Calculations on OH adsorbed on Rh(111) precovered with 6.0 O per nm² (1.01 nm² cell) with RPBE//rev-vdW-DF2 (remark: the same calculation in rev-vdW-DF2 missed its lab check on clean surfaces) yield a reaction energy of formation from gaseous H₂O and gaseous H₂ of 0.78 eV and a change in adsorbate binding energy from the clean surface (positive = weakened, negative = strengthened) of 0.25 eV.
With DD-PBE0, we obtain for interstitial O₂ in amorphous Ga-Zn-O (Ga:Zn = 1:5) (at a site beside a void where it rests at charge 0 as a triplet O2 molecule, with O bonded to Zn at 2.44 Å, and O bonded to Zn at 2.40 Å, Fermi level at the conduction band minimum, against O2 gas) (remark: a learned potential made the glass; not checked against measurements, and a related check on crystals missed; without dispersion; one site in one model) a formation energy at charge 0 of 1.28 eV, a formation energy at charge -1 of -0.23 eV and a formation energy at charge -2 of -1.61 eV.
Calculations on NH adsorbed on Ir(111) precovered with 5.8 NH per nm² (1.03 nm² cell) with RPBE//rev-vdW-DF2 (remark: the same calculation in rev-vdW-DF2 missed its lab check on clean surfaces) yield a reaction energy of formation from gaseous NH₃ and gaseous H₂ of 1.24 eV and a change in adsorbate binding energy from the clean surface (positive = weakened, negative = strengthened) of 0.94 eV.
With optB88-vdW//rev-vdW-DF2, we obtain for Ru(cyclo[CCHCHCHCH])Cp adsorbed on Ru(10-15) (remark: the same calculation in rev-vdW-DF2 missed its lab check) a formation energy relative to Ru(s), CH₄(g) and H₂(g) of 8.17 eV.
Calculations on SiI₃_ads on molybdenum (110) with RPBE//rev-vdW-DF2 (remark: the same calculation in rev-vdW-DF2 missed its lab check; some starts fell apart, so it may be short-lived) yield a formation energy relative to HI(g), SiH₄(g) and H₂(g) of -2.80 eV.
Calculations on Ti(N(CH3)2)2Cl adsorbed on Si-terminated C49-TiSi2(021) (axes a < c < b) with rev-vdW-DF2 (remark: this method missed its lab check) yield an E_form (ref. Ti(s), CH₄(g), NH₃(g), HCl(g), H₂(g)) of -0.55 eV.
Calculations on a single Cl-for-O substitution in amorphous-phase InGaZnO₄ (host O site with Ga/Zn/In/In neighbours originally at 1.90/2.13/2.18/2.25 Å, EF at CB minimum, w.r.t. ½Cl₂ and ½O₂) with r²SCAN (remark: a learned potential made the glass; not checked against measurements; one site in one model; the ion has left its site, so it's more like an interstitial near a neutral vacancy; in a larger cell the conduction band may take its electrons; includes a lasting rearrangement of the glass) yield a formation energy at charge -1 of 2.80 eV.
With HSE06, we obtain for N on O's site in amorphous In-Ga-Zn oxide (In:Ga:Zn = 2:1:1) (mean over sites, Fermi level at the conduction band minimum, against ½N2 and ½O2) (remark: a learned potential made the glass; not checked against measurements, and a related check on crystals missed) a formation energy at charge +1 of 5.46 eV and a formation energy at charge -1 of 3.96 eV.